Relaxed structures from a DFT study of O3 adsorbed on bare amorphous Al2O3

They can include metastable forms and reference structures, such as a clean host or a free molecule. Learned potentials proposed many of the starting structures, and made any amorphous part.

A slab (Al36H6O60), relaxed in r2SCAN+rVV10 with the first 52 atoms held:
102
Lattice="10.3634 0 0 -0.0736 10.699 0 0 0 27" pbc="T T F"
H 0.559 4.656 5
H 9.607 0.713 5.199
H 5.632 10.403 5.731
O 0.467 5.129 5.829
O 9.748 10.666 5.761
H 9.216 6.821 6.071
O 5.081 10.394 6.52
H 5.85 3.325 6.611
H 1.074 0.032 6.696
O 8.667 6.339 6.703
O 9.895 2.857 6.856
O 7.309 9.059 6.923
O 7.394 1.112 7.008
O 5.21 2.731 7.013
O 2.407 3.369 7.13
Al 9.449 4.684 7.081
Al 1.776 5.05 7.104
O 2.843 6.349 7.106
Al 8.641 10.293 7.097
O 1.708 0.529 7.281
Al 1.059 2.227 7.485
Al 5.694 1.061 7.626
O 7.882 4.029 7.639
O 9.609 8.793 7.656
Al 8.473 2.212 7.85
Al 5.698 9.097 7.78
Al 8.071 7.673 7.858
O 3.776 9.044 8.201
Al 3.864 3.176 8.336
O 0.419 4.942 8.326
O 9.387 0.712 8.424
Al 3.141 7.388 8.432
O 4.031 1.361 8.509
O 6.329 7.542 8.528
Al 2.936 10.63 8.5
O 5.972 10.427 8.972
Al 6.879 4.149 9.114
O 0.801 2.328 9.245
O 5.134 4.168 9.174
Al 10.305 8.272 9.16
O 1.593 7.613 9.329
O 9.011 7.104 9.36
O 7.605 2.534 9.503
O 2.728 4.054 9.619
Al 0.226 0.58 9.739
O 4.096 6.629 9.674
Al 0.954 4.024 9.782
O 1.936 10.629 9.955
O 7.274 5.504 10.122
Al 5.875 6.843 10.183
O 9.971 9.604 10.252
Al 4.009 4.947 10.604
Al 5.888 10.11 10.677
Al 8.957 6.042 10.775
Al 8.098 1.829 10.995
O 10.147 4.62 11.005
Al 1.83 7.174 11.05
O 6.286 8.391 11.147
O 9.779 1.374 11.178
O 7.253 0.366 11.475
O 0.101 7.335 11.485
O 4.4 10.542 11.54
O 2.455 5.628 11.623
O 5.207 5.947 11.647
O 4.571 3.47 11.684
Al 2.523 10.359 11.697
O 2.54 8.515 11.923
Al 10.097 9.011 11.934
O 2.334 1.494 12.222
O 7.583 2.803 12.413
Al 0.584 1.373 12.532
O 8.533 5.844 12.508
O 0.763 10.315 12.549
Al 3.492 2.629 12.823
Al 5.914 3.247 12.83
Al 6.897 8.334 12.822
O 8.539 9.038 12.781
Al 9.907 4.655 12.894
Al 7.797 10.617 13.132
O 0.002 2.894 13.194
Al 4.85 0.042 13.319
Al 2.385 5.387 13.394
Al 5.093 6.053 13.365
O 4.999 1.802 13.507
O 6.275 9.854 13.592
Al 2.682 8.38 13.745
O 2.994 3.883 13.849
O 0.711 5.583 13.834
Al 8.734 2.634 13.871
O 6.068 4.64 13.899
O 3.519 6.715 13.897
O 6.443 7.061 13.858
O 3.41 9.934 13.925
Al 7.656 5.663 14.069
O 8.7 0.967 14.153
O 8.681 4.243 14.43
O 1.159 8.16 14.483
O 8.771 6.812 15.011
Al 0.21 6.859 14.985
O 0.478 6.319 16.704
O 8.655 6.544 16.748
O 9.584 5.702 17.001

A slab (Al36H6O60), relaxed in r2SCAN+rVV10 with the first 52 atoms held:
102
Lattice="10.3634 0 0 -0.0736 10.699 0 0 0 27" pbc="T T F"
H 0.559 4.656 5
H 9.607 0.713 5.199
H 5.632 10.403 5.731
O 0.467 5.129 5.829
O 9.748 10.666 5.761
H 9.216 6.821 6.071
O 5.081 10.394 6.52
H 5.85 3.325 6.611
H 1.074 0.032 6.696
O 8.667 6.339 6.703
O 9.895 2.857 6.856
O 7.309 9.059 6.923
O 7.394 1.112 7.008
O 5.21 2.731 7.013
O 2.407 3.369 7.13
Al 9.449 4.684 7.081
Al 1.776 5.05 7.104
O 2.843 6.349 7.106
Al 8.641 10.293 7.097
O 1.708 0.529 7.281
Al 1.059 2.227 7.485
Al 5.694 1.061 7.626
O 7.882 4.029 7.639
O 9.609 8.793 7.656
Al 8.473 2.212 7.85
Al 5.698 9.097 7.78
Al 8.071 7.673 7.858
O 3.776 9.044 8.201
Al 3.864 3.176 8.336
O 0.419 4.942 8.326
O 9.387 0.712 8.424
Al 3.141 7.388 8.432
O 4.031 1.361 8.509
O 6.329 7.542 8.528
Al 2.936 10.63 8.5
O 5.972 10.427 8.972
Al 6.879 4.149 9.114
O 0.801 2.328 9.245
O 5.134 4.168 9.174
Al 10.305 8.272 9.16
O 1.593 7.613 9.329
O 9.011 7.104 9.36
O 7.605 2.534 9.503
O 2.728 4.054 9.619
Al 0.226 0.58 9.739
O 4.096 6.629 9.674
Al 0.954 4.024 9.782
O 1.936 10.629 9.955
O 7.274 5.504 10.122
Al 5.875 6.843 10.183
O 9.971 9.604 10.252
Al 4.009 4.947 10.604
Al 5.892 10.111 10.677
Al 8.959 6.044 10.779
Al 8.097 1.825 10.991
O 10.146 4.616 11.01
Al 1.836 7.174 11.044
O 6.291 8.392 11.143
O 9.781 1.38 11.174
O 7.263 0.358 11.472
O 0.108 7.332 11.479
O 4.405 10.549 11.542
O 2.451 5.628 11.631
O 4.579 3.48 11.692
O 5.202 5.957 11.653
Al 2.531 10.369 11.681
O 2.559 8.525 11.894
Al 10.117 9.008 11.947
O 2.35 1.508 12.208
O 7.58 2.795 12.407
Al 0.603 1.386 12.511
O 8.536 5.856 12.511
O 0.78 10.332 12.53
Al 3.501 2.638 12.828
Al 5.921 3.26 12.84
Al 6.905 8.335 12.814
O 8.55 9.038 12.79
Al 9.896 4.646 12.898
Al 7.798 10.615 13.134
O 0.005 2.883 13.197
Al 4.849 0.043 13.323
Al 2.379 5.389 13.402
Al 5.098 6.066 13.372
O 5.002 1.806 13.513
O 6.274 9.853 13.585
Al 2.667 8.385 13.709
Al 8.732 2.619 13.86
O 2.996 3.887 13.858
O 6.072 4.653 13.91
O 0.704 5.555 13.869
O 3.509 6.726 13.903
O 6.452 7.074 13.863
O 3.409 9.927 13.931
Al 7.677 5.686 14.097
O 8.675 0.962 14.177
O 1.073 8.174 14.309
O 8.675 4.23 14.399
Al 0.13 6.895 14.898
O 8.749 6.762 15.123
O 9.299 5.53 16.68
O 0.681 6.813 16.696
O 9.963 6.311 17.395

A slab (Al36H6O60), relaxed in r2SCAN+rVV10 with the first 52 atoms held:
102
Lattice="10.3634 0 0 -0.0736 10.699 0 0 0 27" pbc="T T F"
H 0.559 4.656 5
H 9.607 0.713 5.199
H 5.632 10.403 5.731
O 0.467 5.129 5.829
O 9.748 10.666 5.761
H 9.216 6.821 6.071
O 5.081 10.394 6.52
H 5.85 3.325 6.611
H 1.074 0.032 6.696
O 8.667 6.339 6.703
O 9.895 2.857 6.856
O 7.309 9.059 6.923
O 7.394 1.112 7.008
O 5.21 2.731 7.013
O 2.407 3.369 7.13
Al 9.449 4.684 7.081
Al 1.776 5.05 7.104
O 2.843 6.349 7.106
Al 8.641 10.293 7.097
O 1.708 0.529 7.281
Al 1.059 2.227 7.485
Al 5.694 1.061 7.626
O 7.882 4.029 7.639
O 9.609 8.793 7.656
Al 8.473 2.212 7.85
Al 5.698 9.097 7.78
Al 8.071 7.673 7.858
O 3.776 9.044 8.201
Al 3.864 3.176 8.336
O 0.419 4.942 8.326
O 9.387 0.712 8.424
Al 3.141 7.388 8.432
O 4.031 1.361 8.509
O 6.329 7.542 8.528
Al 2.936 10.63 8.5
O 5.972 10.427 8.972
Al 6.879 4.149 9.114
O 0.801 2.328 9.245
O 5.134 4.168 9.174
Al 10.305 8.272 9.16
O 1.593 7.613 9.329
O 9.011 7.104 9.36
O 7.605 2.534 9.503
O 2.728 4.054 9.619
Al 0.226 0.58 9.739
O 4.096 6.629 9.674
Al 0.954 4.024 9.782
O 1.936 10.629 9.955
O 7.274 5.504 10.122
Al 5.875 6.843 10.183
O 9.971 9.604 10.252
Al 4.009 4.947 10.604
Al 5.863 10.125 10.679
Al 8.947 6.027 10.761
Al 8.114 1.847 11.01
O 10.121 4.614 10.982
Al 1.877 7.188 11.056
O 9.791 1.367 11.168
O 6.246 8.403 11.156
O 7.288 0.342 11.398
O 0.144 7.327 11.51
O 2.467 5.624 11.621
O 5.208 5.946 11.642
O 4.393 10.562 11.589
O 4.558 3.468 11.727
Al 2.496 10.377 11.692
Al 10.103 8.994 11.893
O 2.601 8.514 11.951
O 2.266 1.446 12.327
O 7.566 2.691 12.511
O 8.537 5.872 12.494
O 0.795 10.229 12.533
Al 0.44 1.277 12.673
O 8.549 8.979 12.728
Al 3.448 2.607 12.849
Al 6.876 8.371 12.827
Al 5.905 3.229 12.897
Al 9.889 4.612 12.863
Al 7.9 10.611 13.006
O 0.018 2.929 13.202
Al 4.873 0.044 13.374
Al 2.38 5.371 13.392
Al 5.102 6.052 13.368
O 4.958 1.804 13.56
O 6.375 9.949 13.592
O 9.166 0.857 13.78
O 0.692 5.601 13.781
Al 2.725 8.36 13.778
O 2.962 3.87 13.878
O 6.091 4.668 13.908
O 3.519 6.683 13.906
O 6.415 7.105 13.857
Al 8.783 2.58 14.011
Al 7.697 5.773 14.118
O 3.547 9.834 14.071
O 8.679 4.288 14.325
Al -0.015 6.994 14.582
O 1.194 8.15 14.55
O 8.759 6.822 15.087
O 7.331 2.116 15.408
O 9.353 2.495 15.999
O 8.169 2.211 16.413

A slab (Al36H6O60), relaxed in r2SCAN+rVV10 with the first 52 atoms held:
102
Lattice="10.3634 0 0 -0.0736 10.699 0 0 0 27" pbc="T T F"
H 0.559 4.656 5
H 9.607 0.713 5.199
H 5.632 10.403 5.731
O 0.467 5.129 5.829
O 9.748 10.666 5.761
H 9.216 6.821 6.071
O 5.081 10.394 6.52
H 5.85 3.325 6.611
H 1.074 0.032 6.696
O 8.667 6.339 6.703
O 9.895 2.857 6.856
O 7.309 9.059 6.923
O 7.394 1.112 7.008
O 5.21 2.731 7.013
O 2.407 3.369 7.13
Al 9.449 4.684 7.081
Al 1.776 5.05 7.104
O 2.843 6.349 7.106
Al 8.641 10.293 7.097
O 1.708 0.529 7.281
Al 1.059 2.227 7.485
Al 5.694 1.061 7.626
O 7.882 4.029 7.639
O 9.609 8.793 7.656
Al 8.473 2.212 7.85
Al 5.698 9.097 7.78
Al 8.071 7.673 7.858
O 3.776 9.044 8.201
Al 3.864 3.176 8.336
O 0.419 4.942 8.326
O 9.387 0.712 8.424
Al 3.141 7.388 8.432
O 4.031 1.361 8.509
O 6.329 7.542 8.528
Al 2.936 10.63 8.5
O 5.972 10.427 8.972
Al 6.879 4.149 9.114
O 0.801 2.328 9.245
O 5.134 4.168 9.174
Al 10.305 8.272 9.16
O 1.593 7.613 9.329
O 9.011 7.104 9.36
O 7.605 2.534 9.503
O 2.728 4.054 9.619
Al 0.226 0.58 9.739
O 4.096 6.629 9.674
Al 0.954 4.024 9.782
O 1.936 10.629 9.955
O 7.274 5.504 10.122
Al 5.875 6.843 10.183
O 9.971 9.604 10.252
Al 4.009 4.947 10.604
Al 5.888 10.108 10.678
Al 8.951 6.038 10.775
Al 8.097 1.829 10.996
O 10.146 4.619 11.002
Al 1.83 7.174 11.052
O 6.291 8.392 11.148
O 9.779 1.368 11.179
O 7.25 0.368 11.474
O 0.103 7.342 11.496
O 4.397 10.535 11.546
O 2.457 5.627 11.622
O 5.208 5.946 11.646
O 4.572 3.476 11.696
Al 2.524 10.355 11.694
O 2.54 8.512 11.936
Al 10.09 9.019 11.927
O 2.34 1.486 12.224
O 7.583 2.799 12.413
Al 0.59 1.371 12.529
O 8.52 5.834 12.498
O 0.766 10.309 12.554
Al 3.495 2.627 12.827
Al 5.921 3.26 12.844
Al 6.905 8.337 12.826
O 8.54 9.052 12.776
Al 9.894 4.649 12.892
Al 7.794 10.625 13.134
O 0.004 2.887 13.19
Al 4.851 0.041 13.325
Al 2.385 5.381 13.392
Al 5.111 6.051 13.365
O 5 1.803 13.512
O 6.277 9.859 13.593
O 0.708 5.589 13.815
Al 2.697 8.367 13.754
Al 8.735 2.633 13.869
O 2.972 3.869 13.855
O 6.081 4.648 13.916
O 3.526 6.703 13.899
O 6.438 7.074 13.86
O 3.423 9.921 13.949
Al 7.698 5.71 14.119
O 8.692 0.968 14.166
O 8.694 4.241 14.421
O 1.179 8.148 14.527
Al 0.102 6.888 14.887
O 8.764 6.834 15.024
O 0.662 6.066 16.548
O 9.943 7.839 17.105
O 0.147 6.805 17.525

A slab (Al36H6O60), relaxed in r2SCAN+rVV10 with the first 52 atoms held:
102
Lattice="10.3634 0 0 -0.0736 10.699 0 0 0 27" pbc="T T F"
H 0.559 4.656 5
H 9.607 0.713 5.199
H 5.632 10.403 5.731
O 0.467 5.129 5.829
O 9.748 10.666 5.761
H 9.216 6.821 6.071
O 5.081 10.394 6.52
H 5.85 3.325 6.611
H 1.074 0.032 6.696
O 8.667 6.339 6.703
O 9.895 2.857 6.856
O 7.309 9.059 6.923
O 7.394 1.112 7.008
O 5.21 2.731 7.013
O 2.407 3.369 7.13
Al 9.449 4.684 7.081
Al 1.776 5.05 7.104
O 2.843 6.349 7.106
Al 8.641 10.293 7.097
O 1.708 0.529 7.281
Al 1.059 2.227 7.485
Al 5.694 1.061 7.626
O 7.882 4.029 7.639
O 9.609 8.793 7.656
Al 8.473 2.212 7.85
Al 5.698 9.097 7.78
Al 8.071 7.673 7.858
O 3.776 9.044 8.201
Al 3.864 3.176 8.336
O 0.419 4.942 8.326
O 9.387 0.712 8.424
Al 3.141 7.388 8.432
O 4.031 1.361 8.509
O 6.329 7.542 8.528
Al 2.936 10.63 8.5
O 5.972 10.427 8.972
Al 6.879 4.149 9.114
O 0.801 2.328 9.245
O 5.134 4.168 9.174
Al 10.305 8.272 9.16
O 1.593 7.613 9.329
O 9.011 7.104 9.36
O 7.605 2.534 9.503
O 2.728 4.054 9.619
Al 0.226 0.58 9.739
O 4.096 6.629 9.674
Al 0.954 4.024 9.782
O 1.936 10.629 9.955
O 7.274 5.504 10.122
Al 5.875 6.843 10.183
O 9.971 9.604 10.252
Al 4.009 4.947 10.604
Al 5.892 10.111 10.677
Al 8.959 6.044 10.779
Al 8.098 1.825 10.991
O 10.147 4.616 11.01
Al 1.836 7.174 11.044
O 6.291 8.392 11.142
O 9.781 1.38 11.174
O 7.263 0.358 11.472
O 0.108 7.332 11.479
O 4.406 10.549 11.541
O 2.451 5.628 11.631
O 4.579 3.48 11.691
O 5.202 5.958 11.653
Al 2.532 10.369 11.681
O 2.559 8.525 11.893
Al 10.118 9.007 11.948
O 2.35 1.508 12.208
O 7.58 2.795 12.407
Al 0.603 1.386 12.511
O 8.536 5.857 12.509
O 0.78 10.332 12.53
Al 3.501 2.638 12.827
Al 5.921 3.259 12.839
Al 6.905 8.335 12.813
O 8.55 9.037 12.791
Al 9.897 4.648 12.898
Al 7.799 10.614 13.134
O 0.007 2.884 13.196
Al 4.849 0.043 13.322
Al 2.38 5.389 13.402
Al 5.099 6.066 13.373
O 5.002 1.806 13.512
O 6.274 9.852 13.584
Al 2.666 8.386 13.709
Al 8.734 2.62 13.859
O 2.997 3.888 13.858
O 6.072 4.653 13.909
O 0.705 5.556 13.869
O 3.51 6.727 13.903
O 6.456 7.074 13.863
O 3.409 9.928 13.93
Al 7.676 5.683 14.093
O 8.678 0.962 14.174
O 1.073 8.173 14.31
O 8.676 4.232 14.396
Al 0.138 6.893 14.906
O 8.753 6.772 15.115
O 9.371 5.439 16.705
O 0.71 6.803 16.686
O 10.073 6.203 17.42

A slab (Al36H6O60), relaxed in r2SCAN+rVV10 with the first 52 atoms held:
102
Lattice="10.3634 0 0 -0.0736 10.699 0 0 0 27" pbc="T T F"
H 0.559 4.656 5
H 9.607 0.713 5.199
H 5.632 10.403 5.731
O 0.467 5.129 5.829
O 9.748 10.666 5.761
H 9.216 6.821 6.071
O 5.081 10.394 6.52
H 5.85 3.325 6.611
H 1.074 0.032 6.696
O 8.667 6.339 6.703
O 9.895 2.857 6.856
O 7.309 9.059 6.923
O 7.394 1.112 7.008
O 5.21 2.731 7.013
O 2.407 3.369 7.13
Al 9.449 4.684 7.081
Al 1.776 5.05 7.104
O 2.843 6.349 7.106
Al 8.641 10.293 7.097
O 1.708 0.529 7.281
Al 1.059 2.227 7.485
Al 5.694 1.061 7.626
O 7.882 4.029 7.639
O 9.609 8.793 7.656
Al 8.473 2.212 7.85
Al 5.698 9.097 7.78
Al 8.071 7.673 7.858
O 3.776 9.044 8.201
Al 3.864 3.176 8.336
O 0.419 4.942 8.326
O 9.387 0.712 8.424
Al 3.141 7.388 8.432
O 4.031 1.361 8.509
O 6.329 7.542 8.528
Al 2.936 10.63 8.5
O 5.972 10.427 8.972
Al 6.879 4.149 9.114
O 0.801 2.328 9.245
O 5.134 4.168 9.174
Al 10.305 8.272 9.16
O 1.593 7.613 9.329
O 9.011 7.104 9.36
O 7.605 2.534 9.503
O 2.728 4.054 9.619
Al 0.226 0.58 9.739
O 4.096 6.629 9.674
Al 0.954 4.024 9.782
O 1.936 10.629 9.955
O 7.274 5.504 10.122
Al 5.875 6.843 10.183
O 9.971 9.604 10.252
Al 4.009 4.947 10.604
Al 5.863 10.133 10.681
Al 8.949 6.029 10.76
Al 8.118 1.856 11.021
O 10.114 4.606 10.981
Al 1.877 7.19 11.055
O 9.796 1.373 11.166
O 6.245 8.406 11.152
O 7.291 0.345 11.403
O 0.142 7.327 11.512
O 2.463 5.624 11.616
O 5.205 5.952 11.643
O 4.393 10.562 11.593
O 4.563 3.471 11.731
Al 2.495 10.381 11.691
O 2.605 8.513 11.946
Al 10.099 8.997 11.894
O 2.26 1.446 12.328
O 7.574 2.692 12.527
O 8.533 5.88 12.489
O 0.801 10.223 12.528
Al 0.428 1.27 12.682
O 8.546 8.972 12.738
Al 3.445 2.606 12.846
Al 6.867 8.374 12.821
Al 5.909 3.215 12.908
Al 9.871 4.585 12.855
Al 7.898 10.614 13.015
O 0.017 2.921 13.232
Al 4.868 0.042 13.382
Al 2.37 5.365 13.386
Al 5.087 6.055 13.369
O 4.948 1.801 13.56
O 6.37 9.946 13.592
O 9.191 0.837 13.764
O 0.679 5.583 13.766
Al 2.713 8.362 13.771
O 2.964 3.872 13.875
O 6.081 4.673 13.9
O 3.504 6.683 13.905
O 6.412 7.106 13.854
Al 8.803 2.551 14.1
Al 7.664 5.75 14.09
O 3.542 9.828 14.075
O 8.664 4.29 14.31
Al -0.023 6.977 14.545
O 1.17 8.145 14.526
O 8.752 6.77 15.092
O 7.319 2.054 15.36
O 9.345 2.4 16.035
O 8.135 2.079 16.415
